{"compound": "Ta", "space_group": "P4₂/mnm", "system": "substitutional Ir, lowest-energy inequivalent site", "method": "PBEsol on r²SCAN geometries", "remark": "not checked against measurements", "solution energy (against bulk Ir) [eV]": -1.92}